Calculated properties

Task: estimate the PBEsol on rescaled r²SCAN geometries result for a free-standing 1.37 nm thick (112) film of Al3Ti in I4/mmm (D022 structure, 6 atomic layers, 300 K, current along [1-10]) (remark: not checked against measurements; functionals differ widely on its moments).
Answer: ballistic conductance per width (Fermi level shifted by -0.2 eV) 6.98 G₀/nm, ballistic conductance per width (Fermi level shifted by -0.1 eV) 6.37 G₀/nm, ballistic conductance per width (Fermi level shifted by +0.1 eV) 6.27 G₀/nm and ballistic conductance per width (Fermi level shifted by +0.2 eV) 5.14 G₀/nm

Q: What does LAK on r²SCAN geometries give for AlAs (F-43m) with C replacing 3.12% of the As atoms (6.8×10²⁰ cm⁻³) (periodically repeated neutral dopants, lattice constants fixed at the undoped r2SCAN values, no SOC) (remark: not checked against measurements)?
A: The dopant scattering potential for holes (rms matrix element times cell volume, between states 0.55 Å⁻¹ apart and 0.17 eV from the band edge) is 55 eV Å³.

Q: What does r²SCAN+rVV10 give for Zn+Mo co-substituted GaN in the zinc blende structure (cation site fractions: Zn 25%, Mo 8.33%) (relaxed lattice parameters and positions (zero stress), one Ga<sub>32</sub>Zn<sub>12</sub>Mo<sub>4</sub>N<sub>48</sub> SQS, no configurational averaging)?
A: The volume per cation site is 23.31 Å³.

Task: estimate the ωB97X-D3(BJ) result for the gas-phase abstraction Si(OCH3)4 + Cl → Si(OCH2)(OCH3)3 + HCl.
Answer: reaction entropy at 298 K and 1 bar 37.4 J/(mol K) and zero-point contribution to the reaction enthalpy -19.8 kJ/mol

Q: What does RPBE on rescaled r²SCAN geometries give for a free-standing 1.57 nm diameter [110] nanowire of TaP in I41md (58 atoms per repeat, as Ta29P29) (remark: partly reconstructed from the ideal cut)?
A: The largest atomic magnetic moment is 0.47 μB, the lowest atomic magnetic moment (negative if opposed to the largest) is -0.02 μB and the net sum of the atomic magnetic moments (per 58-atom cell) is 1.61 μB.

Q: What does r2SCAN give for Fe<sub>i</sub> migration in Ti<sub>2</sub>AlC in P6<sub>3</sub>/mmc, hexagonal (remark: not checked against measurements)?
A: The migration barrier (within the (001) plane) is 0.32 eV, the upper bound on the migration barrier (in all three dimensions) is 5.16 eV and the solution energy at the highest saddle (against bulk Fe) is 1.72 eV.

Task: estimate the r2SCAN result for a Sn<sub>Ta</sub> center in Aurivillius-phase SrBi<sub>2</sub>Ta<sub>2</sub>O<sub>9</sub> in Cmc2<sub>1</sub>, orthorhombic.
Answer: distance from the Sn atom to its nearest neighbour, O (charge +1) 2.01 Å, displacement of the Sn atom from the lattice site (charge +1) 0.07 Å, distance from the Sn atom to its nearest neighbour, O (charge -1) 2.01 Å and displacement of the Sn atom from the lattice site (charge -1) 0.03 Å

Q: What does RPBE give for the Ti adatom on Si/Ti-terminated C54 TiSi2(100) (ideal cut, a < b < c setting) (remark: the same calculation in r2SCAN missed its lab check on pure metals' adatoms; a lower path may exist; may depend on the cell's size; uses lower magnetic states in which it wasn't relaxed; this ideal face wouldn't be stable in equilibrium; the path runs obliquely to this direction)?
A: The migration barrier (across [0-11]) is 2.01 eV and the migration barrier counted from the lowest metastable state on its path (across [0-11]) is 0.81 eV.

Task: estimate the HISS result for an As dangling bond (backed by two Ga) near the interface of Al2O3 on As-terminated GaAs(001) (0.7 Å into the GaAs from interface 1, the upper As-terminated (001) face of GaAs against Al2O3, total charge 0, reaction: among the atoms of As-H + HF, a step that breaks As-H and F-H and forms As-As and H-H) (remark: one path at one site in one model; not checked against measurements).
Answer: energy of the final state relative to the neutral passivated site alone and HF in the gas -1.53 eV

Task: estimate the rev-vdW-DF2 result for SiH<sub>3</sub>SiH<sub>2</sub>SiH<sub>2</sub> on Si-terminated CoSi<sub>2</sub>(111) pre-covered with 3.4 EtCp nm⁻² (surface cell area 1.49 nm²) (remark: this method missed its lab check on clean surfaces; the layer has a lower arrangement that the search missed).
Answer: formation energy (against SiH4(g) and H2(g)) 0.22 eV

Q: What does HISS give for substitutional Ga on an Al site near the amorphous Al<sub>2</sub>O<sub>3</sub>/amorphous In<sub>3</sub>GaZn<sub>2</sub>O<sub>8</sub> interface (0.6 Å into the amorphous Al2O3 from interface 2, at a site bonded to 5 O, Fermi level at the VBM of amorphous In3GaZn2O8, against α-Ga and fcc Al) (remark: one site in one model; a hybrid's energy for a metal is a doubtful reference; not checked against measurements)?
A: The formation energy (charge 0) is 3.02 eV.

Q: What does r²SCAN with semicore states give for an O atom (bonded to 1 In, 1 Ga and 2 Zn at 1.88 to 2.23 Å) in amorphous InGaZnO_x (In/Ga/Zn molar ratio 2/1/3) (sample 4, generated by quenching, no defect introduced) (remark: such values missed their lab check; a learned potential made the glass)?
A: The quadrupole coupling C_Q of ¹⁷O is 2.72 MHz.

Q: What does rev-vdW-DF2 give for the reaction Rh(MeCp)(chd)* + O* → Rh(MeCp)* + cyclo[CH(O)CH2CH2CHCHCH]* on Rh(111) (chd: 1,3-cyclohexadiene) (remark: this method puts whole depositions too far uphill)?
A: The reaction energy (each species adsorbed separately) is -1.68 eV.

Task: estimate the r2SCAN result for I-doped β-Ga<sub>2</sub>O<sub>3</sub> (C2/m, 5.56% of O sites substituted, 3.2×10²¹ cm⁻³) (periodic array of neutral dopants, site next to 3 Ga (1 tetrahedral), undoped r2SCAN lattice, no SOC) (remark: not checked against measurements).
Answer: Fermi level above the conduction band edge (undoped host with as many electrons in jellium) 1.909 eV

Task: estimate the r²SCAN+rVV10//rev-vdW-DF2 result for the reaction NH3* → NH2* + H* on Ru(10-15) precovered with 1.8 PhEt per nm² (1.69 nm² cell, PhEt: ethylbenzene) (remark: the same calculation in rev-vdW-DF2 missed its lab check on clean surfaces' barriers; the clean surface's cell may differ in width).
Answer: energy of the transition state less that on the clean surface, both relative to the gas 0.66 eV

Q: What does PBEsol on r²SCAN geometries give for Ge_i in amorphous In<sub>2</sub>O<sub>3</sub> (q = +4, cell-to-cell mean) (remark: not checked against measurements; a learned potential made the glass; a lower path may be missing)?
A: The barrier to migrate 10 Å from its lowest site is 2.81 eV.

Task: estimate the optB88-vdW//rev-vdW-DF2 result for the reaction BH3* + I* → BH2* + HI* on Mo(110) precovered with 6.2 I per nm² (1.12 nm² cell) (remark: the same calculation in rev-vdW-DF2 missed its lab check on clean surfaces' barriers; the barrier may be too high, as the path starts above the reactants' lowest state).
Answer: activation barrier from the separately adsorbed reactants 2.13 eV and reverse activation barrier from the separately adsorbed products 0.35 eV

Task: estimate the HSE06 on r²SCAN geometries result for Fe_In substitutional defect at a 30° Shockley partial with In core in InP in F-43m, cubic (Burgers vector 1/6⟨112⟩, line along ⟨110⟩, glide plane (111), core structure: glide set, with its core atoms paired along the line, one defect per 16.7 Å of line) (remark: the same calculation in r2SCAN missed its lab check in Si; includes the potential of a charged line, which depends on the cell).
Answer: binding energy to the dislocation (positive if they attract, Fermi level 65% of the way up the gap, charge +1 at the core and -1 in the bulk) 0.70 eV and binding energy to the dislocation (positive if they attract, charge -1) -0.08 eV

Task: estimate the r²SCAN ΔSCF result for a Ga atom (neighbours O at 1.85, 1.85 and 1.87 Å; H at 1.54 Å; nearest metal Ga at 3.04 Å; 1.54 Å from the defect) at an O vacancy holding one H (charge -1; as H on metal; the missing O was bonded to 1 In and 2 Ga; nearest metals Ga at 1.6 Å, Ga at 2.0 Å, In at 2.2 Å, Ga at 3.3 Å and Ga at 3.3 Å) in amorphous ternary oxide containing indium and gallium in a mole ratio of 1 to 5 (remark: not checked against measurements; a learned potential made the glass; metals trap two of the electrons, and in HSE06 such forms are almost never as stable as charge +1; without the cell's charged background, about 0.2 eV higher per unit of positive charge).
Answer: core-level Ga 2p binding-energy shift (relative to its element's mean in the defect-free film) -0.64 eV

Task: estimate the PBEsol on HSE06 geometries result for N on O's site next to interstitial Cu in α-Al2O3 in R-3c (charge +3, spin 3/2, about C1 symmetry, nucleus: Cu with 5 O at 1.91 to 1.98 Å, 1 N at 1.93 Å and 1 Al at 2.28 Å, part of the defect, 1.93 Å from the atom with the most spin) (remark: not checked against measurements).
Answer: quadrupole coupling eQVzz/h of ⁶³Cu 26.3 MHz

Task: estimate the RPBE//rev-vdW-DF2 result for CHNH<sub>2</sub> adsorbed on Al/Cu-terminated η2-CuAl(001) (axes b < c < a) (remark: the same calculation in rev-vdW-DF2 missed its lab check).
Answer: formation energy (against CH4(g), NH3(g) and H2(g)) 1.58 eV

Q: What does r²SCAN+rVV10 give for a zero-bias junction of w-Al<sub>0.67</sub>Sc<sub>0.33</sub>N(0001) with Ti-terminated TiN(111) on both sides (8 cation planes thick, ordered alloy with zigzag chains of the rarer cation, rock-salt TiN strained to fit the film, abrupt single-domain model, with 1 N removed and 1 O added for each outermost cation at its top interface) (remark: not checked against measurements; the electrode is strained by up to 5.6%; a band edge is near the Fermi level in r2SCAN+rVV10, so carriers may spill into the film; such voltages were far off in lab checks, mostly with the wrong sign)?
A: The built-in voltage (top electron barrier minus bottom, at zero displacement field) is -0.55 V.

Q: What does HSE06 give for Al on Ga's site next to interstitial O in InGaZnO4 in P2/m (with its cations ordered, net spin 1 μB at charge -1 and 0 μB at charge -2, in a metastable form at charge -2) (remark: one charge is never the lowest (negative U); the pair isn't bound at some charges; such values missed their lab check)?
A: The relaxation energy (charge -1, from the geometry of charge -2) is 1.31 eV and the relaxation energy (charge -2, from the geometry of charge -1) is 1.89 eV.

Q: What does rev-vdW-DF2 give for the reaction MoO2Cl2(g) + 9 SiH2I2(g) → MoSi2(s) + 2 SiI3OH(g) + 4 SiHI3(g) + SiCl2(g) + 6 H2(g) (remark: this method missed its lab check, putting depositions too far uphill)?
A: The electronic reaction energy is -3.17 eV, the reaction free energy with each gas at 1 bar (200 °C) is -4.33 eV, the reaction free energy with each gas at 1 bar (300 °C) is -4.57 eV and the reaction free energy with each gas at 1 bar (400 °C) is -4.83 eV.

Task: estimate the RPBE on rescaled r²SCAN geometries result for the H-N interstitial pair in Ir in Fm-3m, cubic (108-site cell, pair separation 4.12 Å, no common host neighbours, H with 6 and N with 4 Ir neighbours) (remark: not checked against measurements).
Answer: binding energy (positive if they attract) 0.016 eV

Q: What does PBEsol give for the band of the C-H stretch of CH3 bonded to N (the lower in wavenumber of 2 such; one mode per cell) at the reacting site after the step HfCp(NMe2)3 → Hf(C5H5)(NMe2)2* + NMe2* on bare Si(100), with buckled dimers (p(2×2)) (1.2 nm² cell) (remark: not checked against measurements; the product may have lower forms; rough, from few k-points)?
A: The infrared intensity (per cell, summed over both in-plane directions) is 250 km/mol.

Q: What does r2SCAN give for a regular Si-Si bond with added F near the interface of SiO<sub>2</sub> on relaxed Si<sub>0.5</sub>Ge<sub>0.5</sub>(001) (within Si<sub>0.5</sub>Ge<sub>0.5</sub>, 0.7 Å from interface no. 2) (remark: one site in one model; shallow levels aren't counted; the passivant doesn't stay bonded at the defect)?
A: The stable charge with the Fermi level at the VBM of Si0.5Ge0.5 is 1 e and the stable charge with the Fermi level at the CBM of Si0.5Ge0.5 is -1 e.

Task: estimate the HSE06 result for Sb on C's site in Si2CN4 in Aea2 (with the pure elements as reservoirs) (remark: not checked against measurements).
Answer: formation energy with Fermi level at valence band top (charge -3) 16.08 eV

Q: What does DD-PBE0 on HSE06 geometries give for the Sc<sub>Hf</sub>–C<sub>O</sub> pair in m-HfO<sub>2</sub> (charge +2, spin 1/2, on the O site with 3 Hf at a mean 2.08 Å, about C1 symmetry, nucleus: Sc with 6 O at 2.04 to 2.24 Å and 1 C at 2.65 Å, part of the defect, 2.65 Å from the atom with the most spin) (remark: not checked against measurements; the sign means little, as η is near 1)?
A: The quadrupole coupling eQVzz/h of ⁴⁵Sc is -20.3 MHz.

Task: estimate the HSE06-D3(BJ)//r²SCAN+rVV10 with a ωB97M-V cluster correction result for the etch step (*N)SiF3 + COF2(g) → *N(COF) + SiF4(g) (COF2 breaking the last Si-N back bond; once the site has reacted with 2 HF; the site also has a dative bond) on β-Si3N4(0001) with 6.0 NH2 and 6.0 NH per nm² (1.50 nm² cell) (remark: r2SCAN+rVV10 missed its lab check on barriers; a higher saddle may lie on the way; a lower path may exist; other bonds change too; the reference surface relaxed to a lower form; the saddle covers only a later part of the step).
Answer: activation barrier (from the adsorbed state) 2.64 eV, transition-state energy (relative to the separated reactants) 2.24 eV and overall barrier (largest rise from any state to a later one, desorption included) 2.64 eV

Q: What does r2SCAN give for wurtzite-type GaN with zinc substituted on 16.7% and hafnium on 16.7% of the cation sites (biaxially strained (0%) (0001) film, single Ga<sub>32</sub>Zn<sub>8</sub>Hf<sub>8</sub>N<sub>48</sub> SQS, coherent polarization reversal through the layered hexagonal phase) (remark: the same calculation in r2SCAN+rVV10 missed its lab check; real films switch at far lower fields)?
A: The intrinsic coercive field from the path's steepest slope (forward) is 30.5 MV/cm and the intrinsic coercive field from the path's steepest slope (backward) is 31.0 MV/cm.

Task: estimate the PBEsol result for polar Pca2₁ HfO<sub>2</sub> containing Sc on 6.25% of cation sites together with compensating O-site vacancies on 1.56% of O sites ((111) film with ε<sub>xx</sub> = ε<sub>yy</sub> = +1% in the film plane, one Hf<sub>30</sub>Sc<sub>2</sub>O<sub>63</sub> SQS supercell, homogeneous reversal via space group Pbcm, O atoms traversing the cation planes) (remark: not checked against measurements).
Answer: switching barrier 171.0 meV per formula unit, energy of the reversed state relative to the start, with the dopants left in place -1.1 meV per formula unit and spontaneous polarization (half the charge switched along c) 68.3 μC/cm²